Fe2Ni3Cu in No. 123, (110) slab, 7.0 Å thin film | N12 (remark: doubtful: it includes the strain energy of another functional's geometry) | γ_surf: 2.4 J m-2
Zr3TiN4 in I4/mmm, (100) surface, 9.0 Å film | DFT-PBEsol | γ_surf: 1.6 J m-2
Hf4C3 in No. 166, (11-20) slab, 6.5 Å thin film | DFT-r2SCAN | γ_surf: 3.1 J m-2
In4Bi in C2/m, (001) surface, 11.0 Å film | HSE12s (remark: doubtful: it includes the strain energy of another functional's geometry) | γ_surf: 0.4 J m-2
Ru2IrO6 in P-3m1, (10-10) surface, 11.9 Å film | DFT-PBEsol | γ_surf: 1.6 J m-2
PtAu in No. 65, (100) slab, 8.3 Å thin film | DFT-PBEsol | γ_surf: 2.1 J m-2
ScFe6Ge6 in P6/mmm, (10-11) surface, 11.3 Å film | MACE-MPA-0 (machine-learned potential) (remark: not the ground state) | γ_surf: 1.4 J m-2
Cs2PaF7 in C2/c, (001) surface, 7.0 Å film | DFT-HSE06 | γ_surf: 0.1 J m-2
Nb3PdS6 in R-3, (11-20) surface, 5.8 Å film | DFT-HSE06 (remark: doubtful: it includes the strain energy of another functional's geometry) | γ_surf: 0.4 J m-2
Pt5NiGeSi2 in No. 38, (010) slab, 5.8 Å thin film | DFT-PBEsol | γ_surf: 1.9 J m-2
PdNi2P in No. 63, (001) slab, 13.0 Å thin film | DFT-PBEsol | γ_surf: 2.2 J m-2
RuCu2Al6 in No. 164, (0001) slab, 10.2 Å thin film | PET-MAD-S 1.6 (machine-learned potential) | γ_surf: 1.3 J m-2
ScHfN in No. 156, (11-20) slab, 8.0 Å thin film | r2SCAN+SOC (remark: doubtful: it includes the strain energy of another functional's geometry) | γ_surf: 2.0 J m-2
MgRhZn in No. 139, (001) slab, 6.8 Å thin film | DFT-PBEsol | γ_surf: 0.8 J m-2
ZnSe in No. 136, (001) slab, 12.0 Å thin film | PET-OMat-S+D3(BJ) (machine-learned potential) | γ_surf: 0.5 J m-2 [experimental value: ZnSe (F-43m): surface energy 0.6 J/m² ((110) face, fracture energy, fracture experiments)]
MgNbPt2 in No. 123, (110) slab, 6.1 Å thin film | PET-OMat-S (machine-learned potential) | γ_surf: 1.8 J m-2
ScAuSn in P63mc, (10-10) surface, 3.9 Å film | DFT-PBEsol | γ_surf: 1.4 J m-2
In2AlP3 in Cmc21, (110) surface, 11.9 Å film | DFT-r2SCAN | γ_surf: 0.7 J m-2
Zr2N in No. 141, (001) slab, 11.9 Å thin film | vdW-DF (remark: doubtful: it includes the strain energy of another functional's geometry) | γ_surf: 1.7 J m-2
BaIn3Bi in No. 107, (100) slab, 9.8 Å thin film | PET-OMAD-S (machine-learned potential) (remark: doubtful: the cells may differ in a second way, such as a distortion that only some of them made, so their differences needn't come from the stated change) | γ_surf: 0.4 J m-2
MgScS2 in No. 166, (11-20) slab, 10.8 Å thin film | mBEEF (remark: doubtful: it includes the strain energy of another functional's geometry) | γ_surf: 1.0 J m-2
β-SrCN2 in No. 166, (10-10) slab, 5.7 Å thin film | DFT-r2SCAN | γ_surf: 1.1 J m-2
Cr2AlB2 in Cmmm, (100) surface, 5.8 Å film | MACE-MPA-0 (machine-learned potential) | γ_surf: 2.9 J m-2
TiCu2Al4 in No. 160, (11-20) slab, 7.0 Å thin film | DFT-HSE06 (remark: doubtful: it includes the strain energy of another functional's geometry) | γ_surf: 1.3 J m-2